We ran r2SCAN on a manganese-for-aluminum substitution (Mn_Al) (site 2 of 2) in D022 vanadium trialuminide (1-in-27 replacement) and found that its substitution energy E_sub is 0.51 eV.
We ran PBEsol on Mo substituting for Cr in CrRu3 (P-6m2) (1 in 9) and found that its substitution energy E_sub is -0.06 eV.
When a cadmium-for-sodium substitution (Cd_Na) (site 1 of 2) in Na₂KSbCl₆ (R3) (1-in-8 replacement) is calculated with r2SCAN (remark: doubtful: it includes the strain energy of another functional's geometry), the substitution energy E_sub is 3.56 eV.
We ran r²SCAN+rVV10 on a tellurium-for-bismuth substitution (Te_Bi) (5-fold site) in BiAt (C2/m) (1-in-12 replacement) (remark: doubtful: it includes the strain energy of another functional's geometry) and found that its substitution energy E_sub is 1.13 eV.
When V substituting for Ta in TaIrSi (Pnma) (1 in 8) is calculated with HSE06, the substitution energy E_sub is 0.66 eV.
We ran HSE06 on an antimony-for-germanium substitution (Sb_Ge) in GaMnGe (P4/nmm) (1-in-8 replacement) and found that its substitution energy E_sub is 0.17 eV.
When a vanadium-for-manganese substitution in hexagonal CoMnGe (1-in-12 replacement) is calculated with r2SCAN, the substitution energy E_sub is -0.07 eV.
When Hf substituting for Nb (next to 2 As and 4 P) in TaNbAsP (P1) (1 in 12) is calculated with rev-vdW-DF2 (remark: doubtful: it includes the strain energy of another functional's geometry), the substitution energy E_sub is -0.52 eV.
We ran r2SCAN on a tin-for-bismuth substitution (Sn_Bi) in Ga₂SbBi (P4̄m2) (1-in-8 replacement) and found that its substitution energy E_sub is 0.11 eV.
When a zirconium-for-vanadium substitution (Zr_V) (site 1 of 3) in pentavanadium octasulfide (C2/m) (1-in-10 replacement) is calculated with PBEsol, the substitution energy E_sub is -1.13 eV.
We ran PBEsol on a germanium-for-phosphorus substitution (Ge_P) (site 1 of 6) in Ga₃In₄P₆As (R3m) (1-in-18 replacement) (remark: doubtful: it relaxed to a cell whose proportions differ from the given one's by over 8%) and found that its substitution energy E_sub is 1.04 eV.
We ran PBEsol on a tin-for-aluminum substitution (Sn_Al) in β-Mn-type Al₂Mo₃C (1-in-16 replacement) and found that its substitution energy E_sub is 1.16 eV.